With DFT (r2SCAN), we obtain for HfTiCN (P4mm) an electronic density of states near the Fermi level (within about 0.4 eV) of 0.243 states/eV per atom.
With DFT-LDA, we obtain for a neutral Se vacancy (site 1 of 2) in NbSe2 (P63/mmc) (36-atom cell) an electronic density of states near the Fermi level (within about 0.4 eV) of 0.601 states/eV per atom.
With DFT (PBEsol), we obtain for a neutral Al vacancy in B2 RuAl (Pm-3m) (32-atom cell) an electronic density of states near the Fermi level (within about 0.4 eV) of 0.828 states/eV per atom.
Calculations on Li<sub>2</sub>Si (R-3m) with r2SCAN+D3(BJ) yield an electronic density of states near the Fermi level (within about 0.4 eV) of 0.181 states/eV per atom.
With DFT (PBE), we obtain for a C<sub>i</sub><sup>0</sup> center in TiZrHfN<sub>3</sub> (P3m1) (24-atom cell) an electronic density of states near the Fermi level (within about 0.4 eV) of 0.293 states/eV per atom.
With DFT (PBEsol), we obtain for NiPt<sub>3</sub>GeSi<sub>3</sub> (Pm) an electronic density of states near the Fermi level (within about 0.4 eV) of 0.275 states/eV per atom.
With DFT (PBEsol), we obtain for a S<sub>N</sub> center in VN (P6<sub>3</sub>/mmc) (12.5% S) an electronic density of states near the Fermi level (within about 0.4 eV) of 0.500 states/eV per atom.
With DFT (PBE), we obtain for SnGe<sub>2</sub>WO<sub>8</sub> (Cmm2) an electronic density of states near the Fermi level (within about 0.4 eV) of 0.230 states/eV per atom.
With DFT (PBEsol), we obtain for a Pb<sub>i</sub><sup>0</sup> center in Pb<sub>2</sub>K (Fd-3m) (24-atom cell) (remark: doubtful) an electronic density of states near the Fermi level (within about 0.4 eV) of 0.418 states/eV per atom.
Calculations on InCuAgCo (P3m1) with MS2 yield an electronic density of states near the Fermi level (within about 0.4 eV) of 0.486 states/eV per atom, a degree of spin polarisation around E<sub>F</sub> of -24.07 % and a highest spin magnetic moment among all atomic sites of 1.804 μ_B.
Calculations on FeB-type LaSi (Pnma) with BLYP yield an electronic density of states near the Fermi level (within about 0.4 eV) of 0.824 states/eV per atom.
With DFT (PBE), we obtain for ScFe2 (Fd-3m) an electronic density of states near the Fermi level (within about 0.4 eV) of 0.805 states/eV per atom and a highest spin magnetic moment among all atomic sites of 1.766 μ_B.